{"compound": "La2YIn3SeS5", "space_group": "Cm", "method": "SOGGA", "remark": "doubtful: it includes the strain energy of another functional's geometry", "La2YIn3S6–La2YIn3Se6 mixing energy (C2/m endmembers as reference) [meV/atom]": -1.618}